Relaxed structures from a DFT study of Ca on Al's site next to Ga on Al's site in Al2O3 (R-3c)

They can include metastable forms, forms that only their symmetry keeps from distorting, and reference structures, such as a clean host or a free molecule. Many lattices were held, and may come from another functional. Learned potentials proposed many of the starting structures, and made any amorphous part.

A supercell with the defect (74 Al, 1 Ca, 1 Ga and 114 O atoms, charge -1), relaxed in r2SCAN:
190
Lattice="4.7596 10.9917 -4.3321 7.1393 -9.6178 -4.3321 -11.8989 -1.374 -4.3321" pbc="T T T"
Al -0.005 -0.003 -11.08
Al -0.005 -2.747 -10.591
Al -2.38 1.362 -10.586
Al 2.382 1.369 -10.593
O -3.112 -5.392 -9.753
O -0.913 -4.15 -9.789
O -3.1 -2.87 -9.77
O 1.65 -2.855 -9.753
O -0.719 -1.258 -9.781
O 4.036 -1.255 -9.751
O -3.312 -0.005 -9.763
O 1.471 -0.002 -9.755
O 6.224 0.004 -9.756
O -0.708 1.282 -9.784
O 4.032 1.264 -9.75
O -0.927 4.121 -9.757
O 1.656 2.842 -9.746
O -3.111 2.85 -9.744
O -3.13 5.368 -9.743
Al -4.758 -5.5 -8.904
Al -0.002 -5.49 -8.908
Al -2.374 -1.39 -8.855
Al 2.39 -1.376 -8.904
Al 7.139 -1.374 -8.907
Al -4.776 2.748 -8.908
Al 4.757 2.746 -8.903
Al 0.003 2.752 -8.915
Al -2.417 6.86 -8.906
Al 0.026 0 -8.454
Al -4.76 -8.248 -8.423
Al -2.373 -4.129 -8.436
Al 2.383 -4.117 -8.421
Al -4.779 -0.023 -8.448
Al 4.765 0.002 -8.424
Al 9.519 -0.001 -8.429
Al -2.39 4.137 -8.431
Al 2.378 4.102 -8.423
Al -4.766 8.252 -8.42
O -1.567 -2.7 -7.684
O -3.922 -1.419 -7.682
O -1.607 -0.079 -7.71
O -3.835 -9.623 -7.589
O -6.413 -8.36 -7.588
O -1.657 -8.355 -7.58
O -4.033 -6.772 -7.581
O 0.721 -6.753 -7.574
O -6.224 -5.512 -7.594
O -1.463 -5.507 -7.583
O 3.301 -5.473 -7.556
O -4.041 -4.26 -7.598
O 0.74 -4.244 -7.585
O 5.5 -4.227 -7.58
O -6.425 -2.642 -7.586
O 3.13 -2.635 -7.593
O 7.872 -2.636 -7.587
O 0.959 -1.375 -7.601
O 5.686 -1.375 -7.59
O 10.442 -1.376 -7.597
O -6.423 -0.107 -7.585
O 3.124 -0.109 -7.581
O 7.868 -0.112 -7.593
O -4.115 1.501 -7.61
O 0.739 1.484 -7.583
O 5.489 1.488 -7.591
O 10.247 1.485 -7.594
O 3.304 2.742 -7.58
O 8.06 2.744 -7.586
O -6.24 2.765 -7.579
O -1.421 2.81 -7.6
O -4.04 4.019 -7.588
O 0.741 4.008 -7.574
O 5.483 4.013 -7.577
O -6.41 5.612 -7.592
O -1.664 5.606 -7.569
O 3.107 5.597 -7.582
O -3.845 6.875 -7.582
O -6.411 8.134 -7.592
O -1.661 8.132 -7.576
O -4.027 9.731 -7.578
O 0.907 6.838 -7.527
Al -4.77 -2.768 -6.757
Al 0.023 -2.746 -6.761
Ga -2.391 1.375 -6.811
Al -7.138 -6.879 -6.741
Al -2.388 -6.873 -6.737
Al 2.369 -6.849 -6.721
Al 4.769 -2.745 -6.738
Al 9.522 -2.745 -6.743
Al -7.14 1.383 -6.737
Al 2.388 1.366 -6.736
Al 7.139 1.371 -6.745
Al -4.764 5.5 -6.738
Al -0.01 5.478 -6.725
Al 4.756 5.497 -6.738
Al -2.379 9.621 -6.737
Al 2.385 -9.6 -6.25
Al -4.772 -5.492 -6.254
Al -0.008 -5.49 -6.259
Al 4.765 -5.5 -6.252
Al -7.133 -1.37 -6.261
Al 2.386 -1.388 -6.252
Al 7.148 -1.371 -6.256
Al -9.524 2.75 -6.257
Al 0.01 2.744 -6.253
Al 4.76 2.75 -6.26
Al -2.378 6.877 -6.257
Al 2.364 6.867 -6.256
Al 7.133 6.867 -6.258
Al -4.761 2.762 -6.243
Ca -2.378 -1.377 -5.995
O 6.381 0.114 -5.454
O 4.034 -9.731 -5.419
O 1.642 -8.132 -5.396
O 6.411 -8.14 -5.422
O -0.921 -6.873 -5.413
O 3.839 -6.863 -5.4
O -3.117 -5.657 -5.408
O 1.645 -5.618 -5.406
O 6.416 -5.613 -5.415
O -5.592 -4.056 -5.433
O -0.736 -4.008 -5.42
O 4.057 -4.02 -5.408
O -3.481 -3.02 -5.368
O 1.551 -2.815 -5.432
O -8.07 -2.738 -5.409
O 6.224 -2.747 -5.42
O -10.245 -1.481 -5.4
O -5.488 -1.481 -5.418
O -0.4 -1.502 -5.371
O 4.038 -1.491 -5.418
O -7.874 0.112 -5.414
O 1.703 0.127 -5.407
O -10.441 1.371 -5.416
O -5.727 1.407 -5.404
O -0.889 1.38 -5.386
O 3.852 1.383 -5.413
O -7.887 2.644 -5.41
O 1.661 2.64 -5.413
O 6.4 2.64 -5.43
O -3.127 2.761 -5.392
O -5.493 4.246 -5.416
O -0.717 4.238 -5.408
O 4.027 4.235 -5.419
O -3.305 5.524 -5.41
O 1.463 5.491 -5.4
O 6.209 5.495 -5.419
O -0.734 6.758 -5.406
O 4.024 6.764 -5.427
O 6.416 8.349 -5.408
O 1.651 8.358 -5.422
O 3.836 9.615 -5.422
O -3.264 0.379 -5.328
Al 4.76 -8.244 -4.573
Al -2.388 -4.18 -4.56
Al 2.412 -4.148 -4.574
Al -9.52 0.001 -4.573
Al 0.062 0.019 -4.552
Al 4.758 -0.006 -4.578
Al 2.383 4.122 -4.57
Al -2.373 4.168 -4.565
Al 4.76 8.244 -4.576
Al -4.821 0.032 -4.547
Al 2.375 -6.88 -4.085
Al -4.783 -2.8 -4.091
Al 4.763 -2.754 -4.091
Al 0.057 -2.743 -4.095
Al -7.159 1.393 -4.091
Al -2.416 1.426 -4.091
Al 2.403 1.38 -4.09
Al 0.012 5.498 -4.087
Al 4.752 5.502 -4.091
O -1.655 -2.848 -3.288
O -4.028 -1.268 -3.276
O -1.462 -0.007 -3.278
O 3.102 5.384 -3.258
O 3.109 -5.395 -3.247
O 0.929 -4.129 -3.244
O 3.122 -2.869 -3.235
O 0.764 -1.262 -3.195
O -6.232 0.01 -3.246
O 3.307 0.001 -3.244
O -4.055 1.292 -3.181
O 0.748 1.264 -3.24
O -1.649 2.872 -3.235
O 3.111 2.864 -3.247
O 0.922 4.117 -3.245
Al -2.381 -1.372 -2.417
Al 2.4 -1.376 -2.392
Al 0.002 2.744 -2.404
Al 0.01 -0.011 -1.922
